Calculated properties

* Mo1 Pt3 (space group C2/m): DFT (r2SCAN) shear modulus 126 GPa, Young's modulus E 330 GPa